When a Ga atom (neighbours O at 1.84, 1.85, 1.89 and 1.91 Å; nearest metal Ga at 3.11 Å; 3.72 Å from the defect) at an O vacancy holding one H (charge 0; as H on metal; the missing O was bonded to 3 Ga; nearest metals Ga at 1.8 Å, Ga at 2.2 Å, Ga at 2.2 Å, Ga at 3.0 Å and Ga at 3.2 Å) in amorphous Ga2O3 is calculated with HSE06 on r²SCAN geometries (remark: not checked against measurements; a learned potential made the glass; this method's Ga and In couplings were 30 to 70% too small in two measured radicals; the isotropic part lacks core polarization; this form is never the stable one in HSE06), the ⁶⁹Ga isotropic hyperfine coupling constant is 44.3 MHz, the ⁶⁹Ga hyperfine tensor eigenvalue closest to zero is 43.2 MHz, the gallium-69 principal hyperfine parameter A of intermediate magnitude is 43.7 MHz and the principal value of A(⁶⁹Ga) with the largest magnitude is 46.1 MHz.
We ran HSE06 on r²SCAN geometries on a Ga atom (neighbours O at 1.83, 1.84, 1.84 and 1.92 Å; nearest metal Zn at 3.16 Å; 2.75 Å from the defect) at interstitial H (charge 0; as H on metal; nearest metals Zn at 1.8 Å, Ga at 2.7 Å, Zn at 2.8 Å, Ga at 3.1 Å and Ga at 3.2 Å) in amorphous InGaZnO4 generated with a cooling rate of 3 K/ps (remark: a learned potential made the glass; this method's Ga and In couplings were 30 to 70% too small in two measured radicals; the isotropic part lacks core polarization; this form is never the stable one in HSE06) and found that its ⁶⁹Ga isotropic hyperfine coupling constant is -20.5 MHz, its ⁶⁹Ga hyperfine tensor eigenvalue closest to zero is -19.5 MHz, its gallium-69 principal hyperfine parameter A of intermediate magnitude is -20.9 MHz and its principal value of A(⁶⁹Ga) with the largest magnitude is -21.0 MHz.